Computed values

compound	symmetry	system	method	remark	result
chlorine-on-oxygen substitutional defect in InGaZnO$_4$ (amorphous, 270 K/ps cooling)	-	mean over sites	DD-PBE0	a learned potential made the glass; not checked against measurements; some of its traps are shallow in r2SCAN, and may ionise in a larger cell	transition level below conduction band (+1/-1) -0.12 eV
O_i in a-In-Ga-Zn-O (In:Ga:Zn = 2:1:2)	-	at a site where it rests at charge 0 as a peroxide ion, with O bonded to Ga at 1.88 Å, In at 2.24 Å, and O bonded to In at 2.19 Å, In at 2.24 Å	HSE06 (relaxed in HSE06)	a learned potential made the glass; not checked against measurements, and a related check on crystals missed; the RPA puts such levels lower in energy; one site in one model; includes a lasting rearrangement of the glass	transition level below conduction band (0/-2) 0.85 eV
oxygen interstitial (O_i) in amorphous In$_2$O$_3$	-	at a site where it rests at charge 0 as a peroxide ion, with O bonded to In at 2.21 Å, In at 2.42 Å, and O bonded to In at 2.25 Å, In at 2.32 Å, In at 2.56 Å	HSE06 (relaxed in HSE06)	a learned potential made the glass; not checked against measurements, and a related check on crystals missed; the RPA puts such levels lower in energy; one site in one model	transition level below conduction band (0/-2) 0.86 eV
nitrogen substituting for oxygen in amorphous gallium zinc oxide with Ga:Zn = 1:1	-	at an O site originally bonded to Ga at 1.86 Å, Ga at 1.87 Å, Zn at 1.93 Å	DD-PBE0	a learned potential made the glass; not checked against measurements, and a related check on crystals missed; a single hole may be bound too weakly; one site in one model	transition level below conduction band (+1/0) 2.67 eV; transition level below conduction band (0/-1) 1.77 eV; transition level above valence band (+1/0) 1.75 eV; transition level above valence band (0/-1) 2.65 eV
V_O defect in amorphous In-Sn oxide, In/Sn = 1/1	-	mean over 3 sites with 1 In + 2 Sn around the O site	HSE06 hybrid DFT	a learned potential made the glass; not checked against measurements; the RPA puts such levels lower in energy; some of its traps are shallow in r2SCAN, and may ionise in a larger cell	transition level below conduction band (+2/0) -0.58 eV; transition level below conduction band (+2/0, after any downhill hop at each charge) -0.58 eV; transition level below conduction band (+2/0, with both charges kept at one site) -0.32 eV
tetragonal BaTiO3	P4mm	interstitial C	DD-RSH-CAM	the perfect host is probably unstable at 0 K; a lower state may be missing; a charge may not be stable; this method missed its lab check	transition level below conduction band (-1/-2) 0.23 eV
O_i in a-In-Ga-Zn-O (In:Ga:Zn = 3:1:2)	-	at a site where it rests at charge 0 as a peroxide ion, with O bonded to Zn at 1.93 Å, In at 2.44 Å, and O bonded to In at 2.27 Å, In at 2.31 Å, In at 2.32 Å	DD-PBE0	a learned potential made the glass; not checked against measurements, and a related check on crystals missed; one site in one model; includes a lasting rearrangement of the glass	transition level below conduction band (0/-2) 1.42 eV; transition level above valence band (0/-2) 1.67 eV
Cl on O's site in amorphous In-Ga-Zn oxide (In:Ga:Zn = 2:1:1)	-	at an O site originally bonded to In at 2.02 Å, In at 2.06 Å, In at 2.12 Å	DD-PBE0	a learned potential made the glass; not checked against measurements; one site in one model; one of its charges may have a lower form; the ion has left its site, so it's more like an interstitial near a neutral vacancy	transition level below conduction band (+1/-1) -0.12 eV
2H-MoS2	P63/mmc	Fe on Mo's site	HSE06 hybrid DFT	less sure for a partly filled d or f shell; a charge may not be stable; this method missed its lab check	transition level below conduction band (0/-1) 0.62 eV; transition level below conduction band (-1/-2) 0.50 eV
V_O defect in amorphous In-Zn oxide, In/Zn = 2/1	-	mean over sites	HISS	a learned potential made the glass; not checked against measurements; some of its traps are shallow in r2SCAN, and may ionise in a larger cell; leaves out sites that trap nothing; at some sites another trap is over 1 eV lower	transition level below conduction band (+2/0) -0.28 eV; transition level below conduction band (+2/0, after any downhill hop at each charge) -0.43 eV
a-In-W-O (In:W = 5:1) containing an H_i defect	-	165-atom sample no. 3	HSE06 hybrid DFT	a learned potential made the glass; not checked against measurements; the RPA puts such levels lower in energy	transition level below conduction band (+1/-1, between each charge's most stable site, counting only the hydride at -1) -0.57 eV; transition level below conduction band (+1/-1, between each charge's most stable site) -0.07 eV
Cl on O's site in amorphous In-Ga-Zn oxide (In:Ga:Zn = 1:3:2)	-	at an O site originally bonded to Ga at 1.82 Å, Zn at 1.99 Å, Zn at 2.00 Å, Zn at 2.02 Å	HSE06 hybrid DFT	a learned potential made the glass; not checked against measurements; one site in one model; one of its charges may have a lower form; includes a lasting rearrangement of the glass	transition level below conduction band (+1/-1) -0.28 eV
fluorine substituting for oxygen in amorphous gallium zinc oxide with Ga:Zn = 5:1	-	at an O site originally bonded to Ga at 1.86 Å, Ga at 1.86 Å, Ga at 1.95 Å	HISS	a learned potential made the glass; not checked against measurements; one site in one model; one of its charges may have a lower form	transition level below conduction band (+1/-1) 0.65 eV
single H trapped at an O vacancy in amorphous Sn–Zn–O with an Sn:Zn cation ratio of 1:2	-	mean over sites	HSE06 hybrid DFT	a learned potential made the glass; not checked against measurements; the RPA puts such levels lower in energy; some of its traps are shallow in r2SCAN, and may ionise in a larger cell	transition level below conduction band (+1/-1) -0.51 eV; transition level below conduction band (+1/-1, after any downhill hop at each charge) -0.63 eV
interstitial O$_2$ molecule in 2:1:3 amorphous In-Ga-Zn oxide (ratio In:Ga:Zn)	-	at a site beside a void where it rests at charge 0 as a triplet O2 molecule, with O bonded to no metal, and O bonded to Zn at 2.39 Å	HSE06 (relaxed in HSE06)	a learned potential made the glass; not checked against measurements, and a related check on crystals missed; one site in one model; includes a lasting rearrangement of the glass	transition level below conduction band (0/-2) 0.76 eV
H_i in a-In-Sn-Zn-O (In:Sn:Zn = 3:1:2)	-	145-atom sample no. 2	DD-PBE0	a learned potential made the glass; not checked against measurements	transition level below conduction band (+1/-1, between each charge's most stable site, counting only the hydride at -1) -0.85 eV; transition level below conduction band (+1/-1, between each charge's most stable site) -0.44 eV